First-principles data

| Crystal | Symmetry | System | Functional | Remark | Result |
|---|---|---|---|---|---|
| ordered Mg₀.₂₅Zn₀.₇₅Se | P4̄3m, no. 215 | iron interstitial defect, an ordered alloy | hybrid DFT (HSE06) | a lower state may be missing; this method missed its lab check on levels | ZPL (e⁻ capture at q = +2) 1.34 eV; lattice relaxation energy for electron capture by the +2 charge state 0.36 eV; luminescence peak if a centre of charge +2 captures an electron radiatively 0.98 eV; PL band width W(300 K) for electron capture by the +2 state 0.33 eV |
| MIM capacitor with TiN(001) electrodes, amorphous HfO₂ and amorphous SiO₂ dielectrics and 1.7 added O per nm² | - | Si atom (bonded to 3 O at 1.61 to 1.66 Å and 1 Si at 2.41 Å; 1.4 Å from the defect's centre; 5.3 Å into the amorphous SiO2 from the electrode's outer plane) at an O vacancy (4.1 Å into the amorphous SiO2 from the electrode's outer plane) in a stack | LAK ΔSCF on r2SCAN geometries | atoms' shifts narrowly missed their lab check; one small model of the interface; the stack has a lower, rebuilt form; the oxide's binding energies are probably too high | Si 2p XPS peak position in binding energy (EF = 0, calibrated to one measured peak) 103.48 eV |
| wurtzite GaN | P63mc | Mn on Ga's site next to interstitial Be, charge +1, spin 5/2, about Cs symmetry, nucleus: Mn with 4 N at 1.97 to 2.18 Å and 1 Be at 2.28 Å, part of the defect and with the most spin | r2SCAN on HSE06 geometries | - | spin density integrated over the atom's Voronoi cell 4.421 electrons |
| polar orthorhombic (Pca21) HfO2 with Ag on 6.25% of the cation sites and compensating vacancies on 4.69% of the O sites | - | stress-free, one quasi-random Hf30Ag2O61 cell, single domain, axis 1 the long one and 3 along the polarization as counted from fluorite | DFT (PBEsol) | not checked against measurements | elastic stiffness coefficient c44 (Voigt notation) 65 GPa; elastic stiffness coefficient c55 (Voigt notation) 65 GPa; elastic stiffness coefficient c66 (Voigt notation) 90 GPa |